An In atom (bonded to 6 O; 3.62 Å from the defect) (the lower in shift of 2 such) at an O vacancy (charge 0; the missing O was bonded to 2 In and 1 Ga; nearest metals In at 1.7 Å, In at 1.9 Å, Ga at 2.6 Å, Ga at 3.1 Å and Ga at 3.4 Å) in amorphous In-Ga-Zn oxide (In:Ga:Zn = 3:2:1) was studied in DFT-r2SCAN (remark: not checked against measurements; a learned potential made the glass; with the core hole its sign may differ), where its initial-state ΔBE(In 1s) vs. the In mean in the defect-free film equals -0.62 eV and its In 1s binding energy shift in the initial-state approximation, relative to the same atom without the defect equals -0.22 eV. Within DFT-r2SCAN, an In atom (bonded to 5 O and 1 H; to 6 O without the defect; 1.99 Å from the defect) at an O vacancy holding one H (charge +1; as H on metal; the missing O was bonded to 3 In and 1 Ga; nearest metals In at 2.5 Å, In at 2.5 Å, In at 2.7 Å, Ga at 2.7 Å and In at 3.0 Å) in amorphous In-Ga oxide (In:Ga = 1:1) (remark: not checked against measurements; a learned potential made the glass; includes a lasting rearrangement of the glass; without the cell's charged background, about 0.2 eV higher per unit of positive charge; with the core hole its sign may differ) is found to have an initial-state ΔBE(In 1s) vs. the In mean in the defect-free film of -0.05 eV and an In 1s binding energy shift in the initial-state approximation, relative to the same atom without the defect of -0.07 eV. An In atom (bonded to 6 O; to 5 O without the defect; 3.28 Å from the defect) at an O vacancy holding one H (charge +1; as H on metal; the missing O was bonded to 1 In and 2 Ga; nearest metals Ga at 1.7 Å, In at 2.1 Å, Ga at 2.3 Å, Ga at 3.2 Å and Ga at 3.4 Å) in amorphous In-Ga oxide (In:Ga = 1:5) was studied in DFT-r2SCAN (remark: not checked against measurements; a learned potential made the glass; without the cell's charged background, about 0.2 eV higher per unit of positive charge; with the core hole its sign may differ), where its initial-state ΔBE(In 1s) vs. the In mean in the defect-free film equals 0.41 eV and its In 1s binding energy shift in the initial-state approximation, relative to the same atom without the defect equals 0.00 eV. Within DFT-r2SCAN, an In atom (bonded to 6 O; 3.89 Å from the defect) at interstitial H (charge +1; as a hydroxyl; nearest metals In at 2.3 Å, In at 2.6 Å, In at 2.7 Å, In at 2.9 Å and In at 3.3 Å) in In-Ga-Zn oxide (amorphous, 3:1:1 metal atomic ratio) (remark: not checked against measurements; a learned potential made the glass; includes a lasting rearrangement of the glass; without the cell's charged background, about 0.2 eV higher per unit of positive charge; with the core hole its sign may differ) is found to have an initial-state ΔBE(In 1s) vs. the In mean in the defect-free film of -0.04 eV and an In 1s binding energy shift in the initial-state approximation, relative to the same atom without the defect of -0.15 eV. An In atom (bonded to 5 O; 3.66 Å from the defect) at interstitial H (charge +1; as a hydroxyl; nearest metals In at 2.6 Å, In at 2.6 Å, In at 2.6 Å, In at 2.7 Å and In at 2.8 Å) in amorphous In2O3 was studied in DFT-r2SCAN (remark: not checked against measurements; a learned potential made the glass; without the cell's charged background, about 0.2 eV higher per unit of positive charge; with the core hole its sign may differ), where its initial-state ΔBE(In 1s) vs. the In mean in the defect-free film equals -0.11 eV and its In 1s binding energy shift in the initial-state approximation, relative to the same atom without the defect equals 0.17 eV. An In atom (bonded to 6 O; 3.40 Å from the defect) at interstitial H (charge -1; as H on metal; nearest metals Ga at 1.5 Å, In at 2.5 Å, Ga at 2.6 Å, Ga at 3.1 Å and In at 3.4 Å) in amorphous In-Ga oxide (In:Ga = 2:1) was studied in DFT-r2SCAN (remark: not checked against measurements; a learned potential made the glass; usually not the lowest form at this charge; includes a lasting rearrangement of the glass; without the cell's charged background, about 0.2 eV higher per unit of positive charge; with the core hole its sign may differ), where its initial-state ΔBE(In 1s) vs. the In mean in the defect-free film equals 0.24 eV and its In 1s binding energy shift in the initial-state approximation, relative to the same atom without the defect equals 0.10 eV. An In atom (bonded to 5 O; to 6 O without the defect; 2.71 Å from the defect) at an O vacancy (charge 0; the missing O was bonded to 3 In and 2 Zn; nearest metals Zn at 1.6 Å, In at 1.9 Å, In at 2.4 Å, Zn at 2.4 Å and In at 2.7 Å) in amorphous In-Zn oxide (In:Zn = 1:2) was studied in DFT-r2SCAN (remark: not checked against measurements; a learned potential made the glass; includes a lasting rearrangement of the glass; with the core hole its sign may differ), where its initial-state ΔBE(In 1s) vs. the In mean in the defect-free film equals 0.35 eV and its In 1s binding energy shift in the initial-state approximation, relative to the same atom without the defect equals 0.19 eV. An In atom (with a share of the trapped electrons; neighbours O at 2.11, 2.12 and 2.12 Å; nearest metal In at 2.80 Å; 1.77 Å from the defect) at an O vacancy with one H 3.6 Å away (charge -1; as H on metal; the missing O was bonded to 2 In and 2 Zn; the metals nearest to the vacant site are In at 1.8 Å, In at 2.1 Å, Zn at 2.3 Å, Zn at 2.4 Å and In at 3.5 Å) in amorphous In-Ga-Zn oxide (In:Ga:Zn = 1:1:4) was studied in DFT-r2SCAN (remark: not checked against measurements; a learned potential made the glass; it may ionize in a larger cell; metals trap two of the electrons, and in HSE06 such forms are almost never as stable as charge +1; without the cell's charged background, about 0.2 eV higher per unit of positive charge; with the core hole its sign may differ), where its initial-state ΔBE(In 1s) vs. the In mean in the defect-free film equals -0.35 eV and its In 1s binding energy shift in the initial-state approximation, relative to the same atom without the defect equals 0.15 eV. An In atom (bonded to 5 O; 2.48 Å from the defect) at interstitial H (charge -1; as a hydroxyl; nearest metals In at 2.5 Å, In at 2.5 Å, Zn at 2.5 Å, In at 2.8 Å and In at 3.0 Å) in In-Ga-Zn oxide (amorphous, 4:1:1 metal atomic ratio) was studied in DFT-r2SCAN (remark: not checked against measurements; a learned potential made the glass; metals trap two of the electrons, and in HSE06 such forms are almost never as stable as charge +1; includes a lasting rearrangement of the glass; without the cell's charged background, about 0.2 eV higher per unit of positive charge; with the core hole its sign may differ), where its initial-state ΔBE(In 1s) vs. the In mean in the defect-free film equals -0.04 eV and its In 1s binding energy shift in the initial-state approximation, relative to the same atom without the defect equals 0.14 eV. An In atom (bonded to 5 O; 3.64 Å from the defect) at an O vacancy holding two H (charge 0; as two H on metals; the missing O was bonded to 4 Zn; nearest metals Zn at 1.7 Å, Zn at 2.0 Å, Zn at 2.5 Å, Zn at 3.1 Å and Zn at 3.4 Å) in amorphous indium zinc oxide with an atomic In:Zn ratio of 1:3 was studied in DFT-r2SCAN (remark: not checked against measurements; a learned potential made the glass; includes a lasting rearrangement of the glass; with the core hole its sign may differ), where its initial-state ΔBE(In 1s) vs. the In mean in the defect-free film equals -0.01 eV and its In 1s binding energy shift in the initial-state approximation, relative to the same atom without the defect equals -0.01 eV. An In atom (bonded to 6 O; 3.80 Å from the defect) at an O vacancy holding one H (charge +1; as H on metal; the missing O was bonded to 1 In, 2 Ga and 1 Zn; nearest metals Ga at 1.8 Å, In at 2.3 Å, Ga at 2.8 Å, Zn at 2.9 Å and Zn at 3.2 Å) in In-Ga-Zn oxide (amorphous, 1:4:1 metal atomic ratio) was studied in DFT-r2SCAN (remark: not checked against measurements; a learned potential made the glass; without the cell's charged background, about 0.2 eV higher per unit of positive charge; with the core hole its sign may differ), where its initial-state ΔBE(In 1s) vs. the In mean in the defect-free film equals -0.03 eV and its In 1s binding energy shift in the initial-state approximation, relative to the same atom without the defect equals 0.46 eV. Within DFT-r2SCAN, an In atom (bonded to 5 O; to 6 O without the defect; 3.60 Å from the defect) at interstitial H (charge -1; as a hydroxyl; nearest metals In at 2.4 Å, In at 2.7 Å, In at 2.7 Å, In at 2.8 Å and Zn at 2.8 Å) in amorphous indium zinc oxide with an atomic In:Zn ratio of 2:1 (remark: not checked against measurements; a learned potential made the glass; the structure isn't a minimum in HSE06; it may ionize in a larger cell; metals trap two of the electrons, and in HSE06 such forms are almost never as stable as charge +1; without the cell's charged background, about 0.2 eV higher per unit of positive charge; with the core hole its sign may differ) is found to have an initial-state ΔBE(In 1s) vs. the In mean in the defect-free film of 0.05 eV and an In 1s binding energy shift in the initial-state approximation, relative to the same atom without the defect of 0.43 eV. Within DFT-r2SCAN, an In atom (bonded to 5 O; 2.73 Å from the defect) at an O vacancy (charge +2; the missing O was bonded to 1 In and 2 Zn; nearest metals Zn at 2.0 Å, Zn at 2.4 Å, In at 2.7 Å, Ga at 3.1 Å and Ga at 3.5 Å) in amorphous In-Ga-Zn oxide (In:Ga:Zn = 1:1:2) (remark: not checked against measurements; a learned potential made the glass; without the cell's charged background, about 0.2 eV higher per unit of positive charge; with the core hole its sign may differ) is found to have an initial-state ΔBE(In 1s) vs. the In mean in the defect-free film of 0.37 eV and an In 1s binding energy shift in the initial-state approximation, relative to the same atom without the defect of 0.28 eV. An In atom (bonded to 5 O and 1 H; to 6 O without the defect; 2.23 Å from the defect) at an O vacancy holding one H (charge -1; as H on metal; the missing O was bonded to 3 In and 1 Ga; nearest metals In at 2.0 Å, Ga at 2.1 Å, In at 2.2 Å, In at 2.2 Å and Zn at 3.3 Å) in In-Ga-Zn oxide (amorphous, 3:1:2 metal atomic ratio) was studied in DFT-r2SCAN (remark: not checked against measurements; a learned potential made the glass; it may ionize in a larger cell; metals trap two of the electrons, and in HSE06 such forms are almost never as stable as charge +1; without the cell's charged background, about 0.2 eV higher per unit of positive charge; with the core hole its sign may differ), where its initial-state ΔBE(In 1s) vs. the In mean in the defect-free film equals 0.18 eV and its In 1s binding energy shift in the initial-state approximation, relative to the same atom without the defect equals 0.33 eV. An In atom (bonded to 5 O; to 6 O without the defect; 2.42 Å from the defect) at an O vacancy (charge +2; the missing O was bonded to 3 In and 1 Zn; nearest metals In at 2.2 Å, In at 2.4 Å, In at 2.4 Å, Zn at 2.9 Å and Ga at 3.5 Å) in In-Ga-Zn oxide (amorphous, 2:1:1 metal atomic ratio) was studied in DFT-r2SCAN (remark: not checked against measurements; a learned potential made the glass; includes a lasting rearrangement of the glass; without the cell's charged background, about 0.2 eV higher per unit of positive charge; with the core hole its sign may differ), where its initial-state ΔBE(In 1s) vs. the In mean in the defect-free film equals -0.10 eV and its In 1s binding energy shift in the initial-state approximation, relative to the same atom without the defect equals 0.27 eV. An In atom (bonded to 5 O; to 6 O without the defect; 2.18 Å from the defect) at an O vacancy (charge 0; the missing O was bonded to 3 In and 1 Ga; nearest metals Ga at 1.5 Å, In at 2.2 Å, In at 2.2 Å, In at 2.8 Å and In at 3.6 Å) in In-Ga-Zn oxide (amorphous, 10:1:1 metal atomic ratio) was studied in DFT-r2SCAN (remark: not checked against measurements; a learned potential made the glass; the structure isn't a minimum in HSE06; includes a lasting rearrangement of the glass; with the core hole its sign may differ), where its initial-state ΔBE(In 1s) vs. the In mean in the defect-free film equals 0.13 eV and its In 1s binding energy shift in the initial-state approximation, relative to the same atom without the defect equals 0.35 eV.